First-principles data

At the r²SCAN level, CoRuRh2Ir4 [P2/m, No. 10] shows an average volume of cobalt atoms by Bader partitioning of 9.9 Å^3, an average volume of ruthenium atoms by Bader partitioning of 13.4 Å^3, an average volume of rhodium atoms by Bader partitioning of 13.2 Å^3 and an average volume of iridium atoms by Bader partitioning of 14.9 Å^3.

According to r²SCAN, Rh2AuZn3 [Cmmm] (remark: metallic, and in good metals electrons carry most of the heat) has a B/G ratio of 2.47, a speed of longitudinal sound waves of 4.77 km s⁻¹, a shear-wave speed c_s of 2.45 km s⁻¹, a Debye sound velocity v_D of 2.74 km s⁻¹, a Debye temperature θ_D of 339 K and a minimum lattice thermal conductivity of 0.93 W/m-K.

At the r2SCAN+U level, Ra2CeUO6 [Fm-3m, No. 225] shows a heat of formation of -3.47 eV/atom.

At the r²SCAN level, AcVOSe2 [C2/m, No. 12] shows a net magnetization of 0.23 T and a spin polarization ratio at the Fermi level of 68 %.

According to r²SCAN, Y2CoSe [Cmcm, No. 63] has a magnetization M of 0.00 μB/atom.

At the r²SCAN level, BaMg3Ag [P21/m, No. 11] shows a second-order elastic constant C11 of 52.6 GPa, a second-order elastic constant C12 of 18.8 GPa, a second-order elastic constant C13 of 22.0 GPa, a second-order elastic constant C22 of 40.5 GPa, a second-order elastic constant C23 of 23.4 GPa and a second-order elastic constant C33 of 59.4 GPa.

According to r2SCAN+U, CrTiWO6 [P42nm, No. 102] has a B/G ratio of 2.05, a speed of longitudinal sound waves of 7.77 km s⁻¹, a shear-wave speed c_s of 4.23 km s⁻¹, a Debye sound velocity v_D of 4.71 km s⁻¹, a Debye temperature θ_D of 639 K and a minimum lattice thermal conductivity of 1.9 W/m-K.

According to r²SCAN, Mn3CP [Cmcm, No. 63] has a N(E_F) of 0.42 per eV per atom.

At the r2SCAN+rVV10 level, C13H18N2O3 [P21, No. 4] shows an occupation n_2p per N atom of 3.1 and a centre of gravity of the occupied N 2p states with respect to the top of the valence band of -4.59 eV.

According to r²SCAN, Sr2Zn3Al4Sn [P-4m2] has an average volume of strontium atoms by Bader partitioning of 19.4 Å^3, an average volume of zinc atoms by Bader partitioning of 24.7 Å^3, an average volume of aluminum atoms by Bader partitioning of 17.6 Å^3 and an average volume of tin atoms by Bader partitioning of 32.9 Å^3.

At the r²SCAN level, MgMn2Se4 [Fd-3m, No. 227] shows a heat of formation of -0.92 eV/atom.

According to r²SCAN, BaCuCrS3 [P21/m, No. 11] has a magnetization M of 0.00 μB/atom.

According to r²SCAN, ZnGa4 [P4/mmm] has a spectral width of the hyperbolic regime of 0.00 eV and an interband ε_2 averaged over 800–2500 nm of 65.

According to r2SCAN+rVV10, Tl2CaNpS4 [P2/m, No. 10] has an electron effective mass along the b axis of 2.7 m_e and an electron effective mass along the a axis of 2.8 m_e.

According to r2SCAN+rVV10, La5Al4Br4 [I4/mcm] has an Im ε_inter at ħω = 0.5 eV of 49, an Im ε_inter at ħω = 0.75 eV of 19, an Im ε_inter at ħω = 1 eV of 15, an Im ε_inter at ħω = 1.25 eV of 16, an Im ε_inter at ħω = 1.5 eV of 15 and an Im ε_inter at ħω = 2 eV of 14.

At the r²SCAN level, SrGa4O7 [C2/c] shows an effective mass of electrons at an angle of 30° to the normal of the (100) plane of 0.36 m_e, an electron effective mass along the b axis of 0.38 m_e and an electron effective mass at 30° from the c axis of 0.39 m_e.

At the r²SCAN level, Y2HfAs3 [I4/mmm] shows a (ρλ)_max (worst transport axis) of 22.6 ×10⁻¹⁶ Ω m².

According to r²SCAN, Zr4Co3Rh [Pm, No. 6] has a bulk modulus B_0 of 132 GPa.

According to r2SCAN+rVV10, Ga5P3Te3 [Pmm2, No. 25] has a B/G ratio of 1.58, a speed of longitudinal sound waves of 4.63 km s⁻¹, a shear-wave speed c_s of 2.71 km s⁻¹, a Debye sound velocity v_D of 3.01 km s⁻¹, a Debye temperature θ_D of 308 K and a minimum lattice thermal conductivity of 0.66 W/m-K.

At the r²SCAN level, LaIrGa [Pnma, No. 62] shows a CIE 1976 lightness of 78, a redness (a*) of -2, a colour coordinate b* of 3 and a C*_ab of 4.

At the r²SCAN level, Na3PtRh3O8 [R-3m, No. 166] shows an in-plane (ab) electron effective mass of 1.4 m_e and a m_e*[001] of 1.4 m_e.

According to r²SCAN, WFeRu2 [P4/mmm] has a (ρλ)_max (worst transport axis) of 11.3 ×10⁻¹⁶ Ω m².

At the r²SCAN level, Nb2Co2AlBi [I-42d, No. 122] shows a B/G ratio of 1.88, a speed of longitudinal sound waves of 5.58 km s⁻¹, a shear-wave speed c_s of 3.11 km s⁻¹, a Debye sound velocity v_D of 3.46 km s⁻¹, a Debye temperature θ_D of 400 K and a minimum lattice thermal conductivity of 0.99 W/m-K.

According to r²SCAN, ordered Sr1.5Ca0.5Mg [P4/mmm, No. 123] has a heat of formation of -0.03 eV/atom.